compound; symmetry; case; method; remark; result
MgReO₃; P1̄, no. 2; -; HSE06; -; average volume per atom 10.6 Å³ per atom
MAX-phase Mn₂GaC; -; double counting: fixed, bands: pbesol, kelvin: 600; PBEsol+DMFT at 600 K with a fixed double counting, paramagnetic; -; "charge gap of the paramagnetic DMFT solution 0.0 eV; DMFT mass enhancement 4.17; linear specific-heat coefficient γ (DMFT, per f.u.) 102.3 mJ/(mol K²); maximum persistent local moment μ_loc (one Cartesian component, paramagnetic DMFT) 1.64 Bohr magnetons; largest single-axis instantaneous local moment from dynamical mean-field theory 2.46 Bohr magnetons"
BiCuVO₆; P1̄, no. 2; -; r²SCAN+rVV10; -; formation energy from the elements -1.57 eV/atom
SrCaNd₂Co₄; Pm, no. 6; -; r2SCAN; -; average volume per atom 26.1 Å³ per atom
Ti₃Ga₂; I4/mmm, no. 139; -; r2SCAN; -; formation energy from the elements -0.43 eV/atom
Rh₂Pd₃Bi₄; I4/mmm, no. 139; -; r²SCAN+rVV10; -; "calculated density 12.19 g/cc; E_compound − E_competing phases 122 meV per atom; cohesive energy 4.04 eV/atom; density of states at the Fermi energy 0.49 per eV per atom"
Cu2IrO4; Imma; -; r2SCAN; -; formation energy from the elements -0.74 eV/atom
RbAg(NO₃)F; P6̄m2, no. 187; -; QSGW with the vertex; -; "fundamental gap from vertex-corrected quasiparticle self-consistent GW 5.62 eV; smallest direct gap in vertex-corrected quasiparticle self-consistent GW 6.31 eV"
MgAlH₅; P2₁/c, no. 14; (010) surface plane; r2SCAN; -; surface formation energy 0.46 J/m²
Ti₅Fe₆Ga; Cmmm, no. 65; (011) surface plane, ISPIN = 1; r2SCAN; -; work function 3.74 eV
Zn3GaN3; P2/m; (001) surface; r2SCAN; -; IP 3.90 eV
LaVF₇; P2₁, no. 4; -; r²SCAN+U+rVV10; -; "calculated density 4.16 g/cc; E_compound − E_competing phases 16 meV per atom"
Mg₂NbN₃; I4/m, no. 87; -; r2SCAN; -; bulk modulus 108 GPa
Ce₃EuErN₅; R3m, no. 160; -; r2SCAN; "4f moments left out; the magnetic order is undecided"; total magnetic moment per atom 0.00 μ_B/atom
Ta₂Mn₃Fe; P4/mmm, no. 123; -; PBEsol+DMFT at 600 K with a fixed double counting, paramagnetic; -; "charge gap of the paramagnetic DMFT solution 0.0 eV; largest single-axis instantaneous local moment from dynamical mean-field theory 2.51 Bohr magnetons; maximum persistent local moment μ_loc (one Cartesian component, paramagnetic DMFT) 2.10 Bohr magnetons"
MnMoN; Pmn21; -; r2SCAN; -; "elastic shear modulus 114 GPa; tensile modulus 287 GPa"
NiPd₂; Immm, no. 71; (010) surface plane; r2SCAN; -; surface formation energy 1.77 J/m²
Mn₂Fe₃NiB₃; Fmmm, no. 69; -; r2SCAN; the magnetic order is undecided; "maximum atomic magnetic moment μ_max 2.69 Bohr magnetons; magnetisation μ0M 0.00 T; Fermi-level spin polarization magnitude 0.00 %; energy gain of the FM state over the most stable alternative spin configuration -1 meV per magnetic atom"
NiAl₂SiO₆; R3, no. 146; -; HSE06; the magnetic order is undecided; total magnetic moment per atom 0.20 μ_B/atom
Y2Os2O7; Fd-3m; -; HSE06; -; formation energy from the elements -2.23 eV/atom
GaGeF₇; Pnna, no. 52; -; r²SCAN+rVV10; -; total magnetic moment per atom 0.00 μ_B/atom
TiTaN; P3m1, no. 156; -; r2SCAN; -; bulk modulus 249 GPa
Ba₃Ru₂P₄; Immm, no. 71; -; r2SCAN; -; average volume per atom 25.1 Å³ per atom
MgGa2C2; P3; -; r2SCAN; -; formation energy from the elements -0.07 eV/atom